Calculated properties

Q: What does HSE06 on r²SCAN geometries give for interstitial C at the threading mixed (a+c) dislocation in AlN (space group P63mc) (Burgers vector 1/3⟨11-23⟩, line along [0001], glide plane (1-100), lowest core structure found, one defect per 10.0 Å of line) (remark: not checked against measurements)?
A: The bulk defect level (+1/0) above E_v is 2.80 eV, the bulk defect level (0/-1) above E_v is 3.63 eV and the bulk defect level (-1/-2) above E_v is 4.20 eV.

Q: What does DFT-r2SCAN give for an O atom (bonded to 3 In; 3.90 Å from the defect) at interstitial H (charge +1; as a hydroxyl; nearest metals Ga at 2.4 Å, Ga at 2.5 Å, In at 2.6 Å, Ga at 2.9 Å and In at 3.3 Å) in amorphous In-Ga oxide (In:Ga = 1:2) (remark: not checked against measurements; a learned potential made the glass; includes a lasting rearrangement of the glass; without the cell's charged background, about 0.2 eV higher per unit of positive charge; with the core hole its sign may differ)?
A: The initial-state O 1s core-level binding energy shift relative to the O average in the defect-free film is -0.45 eV and the initial-state contribution to the O 1s binding energy shift, referenced to the same atom with no defect present is -0.34 eV.

Q: What does RPBE on r²SCAN geometries give for dissolved Sb in ScAl3 (space group Pm-3m) (chemical-potential range limited by precipitation of the pure elements or by vacancies forming spontaneously, without other compounds as competing phases) (remark: the same calculation in r2SCAN missed its lab check)?
A: The equilibrium activation energy Q for diffusion via Al vacancies in the Al-rich limit, measured from its lowest-energy site is 1.95 eV and the equilibrium activation energy Q for diffusion via Al vacancies in the Sc-rich limit, measured from its lowest-energy site is 1.37 eV.

Task: estimate the HSE06 ΔSCF on r²SCAN geometries result for the Zn_{Ga}–Se_{As} complex in zinc-blende GaAs (charge 0, atom: Zn with 3 As at 2.42 Å and 1 Se at 2.58 Å, part of the defect) (remark: such values missed their lab check, which had only other elements; one k-point can split like atoms by about 0.3 eV).
Answer: Zn 2p core-level binding energy shift relative to substitutional Zn on the Ga site in charge state -1 0.52 eV

Q: What does rev-vdW-DF2 give for an ordered monolayer of the thiol C11H24OS (R-SH → RS* + ½ H2, R = 11-hydroxyundecyl) on Ir(111) (clean surface) (molecules packed at 3.93 per nm², 1 to a cell) (remark: this kind of calculation missed its lab check; such tilts were far too large)?
A: The tilt angle of the tails relative to the surface normal is 46 deg.

Task: estimate the optB88-vdW//rev-vdW-DF2 result for the reaction Ti(CH3)2Cp2* → Ti(cyclo[CCHCHCHCH])(CH3)2(Cp)* + H* on N/Ti-terminated TiN(100) (remark: this method puts whole depositions too far uphill).
Answer: reaction energy with each species adsorbed separately 0.26 eV

Task: estimate the ωB97X-D3(BJ) result for the gas-phase ligand exchange IrH3F3 + SiH4 → IrH4F2 + SiH3F.
Answer: Si–F internuclear separation for the new bond in the second-listed product 1.61 angstrom, BO_Mayer(Si–F) of the new bond in product 2 1.06 and net charge on Si in the second product from Hirshfeld population analysis 0.43 e

Q: What does r²SCAN molecular dynamics give for the recoil ejection of SiI from the surface of (100) face of silicon, 2×1 reconstructed and covered with one hydrogen per dimer atom, after 6.8 hydrogen atoms per square nanometer are swapped for iodine (kick along the outward normal to the group SiI as a whole, which has 3 Si-Si bonds to the surface and whose Si lies 2.45 Å below the highest atom, 1.18 nm² cell at 0 K, one trajectory after a recoil of 27.43 eV, the departing fragment being the kicked atoms with any ligands that hung on them, less any that have broken away)?
A: The spin moment integrated in the departing fragment's atomic spheres at 9.01 fs is 0.00 μ_B, the spin moment integrated in the departing fragment's atomic spheres at 18.32 fs is 0.00 μ_B, the spin moment integrated in the departing fragment's atomic spheres at 27.76 fs is 0.26 μ_B, the spin moment integrated in the departing fragment's atomic spheres at 37.35 fs is 0.21 μ_B, the spin moment integrated in the departing fragment's atomic spheres at 47.11 fs is 0.14 μ_B and the spin moment integrated in the departing fragment's atomic spheres at 57.09 fs is 0.12 μ_B.

Q: What does DFT-r2SCAN give for interstitial silver near the interface between amorphous HfO2 and the underlying amorphous InGaZn4O7 (interface 2, 3.7 Å into a-InGaZn4O7, charge +5: bonded to 4 O, charge +1: bonded to 3 O + 3 Zn) (remark: one site in one model; shallow levels aren't counted; includes a wider rearrangement of the stack; the defect moves or rebonds away from this site; its depth differs with its charge)?
A: The stable defect charge at E_F − E_V = 0, with E_V that of a-InGaZn4O7 is 4 e and the charge state of lowest formation energy at the conduction band minimum of amorphous InGaZn4O7 is 1 e.

Task: estimate the RPBE-D3(0) on r²SCAN+rVV10 geometries result for one N2 molecule on free-standing 1L 1H-WS2 with a closest-spaced pair of S vacancies, one in the upper and one in the lower face (remark: r2SCAN+rVV10 missed its lab check on the few such cases measured; the molecule can also react with the sheet).
Answer: physisorption binding energy E_b (negative for a bound state) -0.177 eV

Q: What does HSE06 ΔSCF on r²SCAN+rVV10 geometries give for an N atom (in C6H18N3Sn; bonded to 2 C and Sn, and to Zn of the surface; one of 2 alike) of the adsorbed product of the step Sn(NMe2)4 → Sn(NMe2)3* + NMe2* on bare wurtzite ZnO(10-10) surface (coverage = 0.75/nm2) (remark: not checked against measurements; the product may have lower forms)?
A: The N 1s core-electron binding energy shift (ΔCEBE) relative to N attached to 2 C and one Sn in gaseous Sn(N(CH3)2)4 is 0.73 eV.

Task: estimate the DFT-r2SCAN result for an O atom (bonded to 2 Ga and 1 Zn; 3.15 Å from the defect) at an O vacancy holding one H (charge -1; as H on metal; the missing O was bonded to 4 Zn; nearest metals Zn at 1.6 Å, Zn at 1.8 Å, Zn at 1.8 Å, Zn at 2.3 Å and Zn at 3.1 Å) in amorphous In-Ga-Zn-O (In:Ga:Zn = 1:3:6) (remark: not checked against measurements; a learned potential made the glass; metals trap two of the electrons, and in HSE06 such forms are almost never as stable as charge +1; without the cell's charged background, about 0.2 eV higher per unit of positive charge; with the core hole its sign may differ).
Answer: initial-state O 1s core-level binding energy shift relative to the O average in the defect-free film -0.06 eV and initial-state contribution to the O 1s binding energy shift, referenced to the same atom with no defect present -0.34 eV